DFT results

crystal  theory  remark  result
PrMg2(111) [Fd-3m] grown on InSe(0001) [R3m]  r2SCAN+rVV10  this method failed a lab check: work of separation  work of separation 1.79 J/m²
BaSrTi2O6(100) [I4mm] [perovskite (110)] grown on La2Hf2O7(110) [Fd-3m]  r2SCAN+rVV10  -  work of separation 0.813 J/m²; shortest distance across 1.91 Å; interface dipole 1.09 eV
P63/mmc Lu(10-10) on Pnma MoGe2(101)  r2SCAN+rVV10  -  work of separation 3.55 J/m²; shortest distance across 2.76 Å; contact potential -1.16 eV
Fm-3m Pt(110) on I-42d CuInS2(110)  r2SCAN+rVV10  this method failed a lab check: work of separation  work of separation 2.35 J/m²